Calculated properties

We ran MS-B86bl on Cd replacing Al in Pd₂Al in Pnma (substituted fraction x = 1/8) and found that its mean density of states in a window of roughly ±0.4 eV centred on E_F is 0.359 states/eV per atom. We ran DFT (PBEsol) on LiCu₂TaSe₄ in P-42m and found that its mean atomic volume is 24 A^3/atom. When the (110) facet of FeCo₃Ge in Cmcm (7.6 Å thick film) is calculated with HSE06 hybrid DFT (remark: doubtful), the work function is 4.4 eV. We ran r2SCAN meta-GGA on C replacing N (site 8 of 8) in Hf₂Zr₅TaN₈ in P1 (substituted fraction x = 1/16) and found that its mean density of states in a window of roughly ±0.4 eV centred on E_F is 0.260 states/eV per atom. When S replacing O in anti-ThCr2Si2-type La₂BiO₂ (substituted fraction x = 1/10) is calculated with optB88-vdW, the mean density of states in a window of roughly ±0.4 eV centred on E_F is 0.195 states/eV per atom. When Hf₄In₂BN in P-3m1 is calculated with r²SCAN+SOC, the mean density of states in a window of roughly ±0.4 eV centred on E_F is 0.358 states/eV per atom. When the (100) facet of LaAuAgGe₂ in I-4m2 (4.4 Å thick film) is calculated with MS-B86bl, the mean density of states in a window of roughly ±0.2 eV centred on E_F is 0.380 states/eV per atom. When Cl replacing Fe (4-fold site) in inverse spinel Fe₃O₄ (substituted fraction x = 1/12) is calculated with r2SCAN meta-GGA, the substitutional energy is 4.4 eV.